[vdW-DF2] SnSe2 (space group R-3m): density of states within about 0.2 eV of the Fermi energy = 0.301 states/eV per atom, average v_F = 2.158 10⁵ m/s, polycrystalline shear modulus in the Voigt-Reuss-Hill approximation = 10.87 GPa, Young's modulus (Voigt–Reuss–Hill average) = 28.19 GPa, c11 = 73.18 GPa, c12 = 20.22 GPa
[TPSS] Ru₂B₃ (space group #194): density of states within about 0.2 eV of the Fermi energy = 0.189 states/eV per atom
[r²SCAN+rVV10] Nb₄MnCrB₄ (space group #83): density of states within about 0.2 eV of the Fermi energy = 0.333 states/eV per atom
[LDA] indium(I) sulfide (space group #194) (remark: doubtful): density of states within about 0.2 eV of the Fermi energy = 0.353 states/eV per atom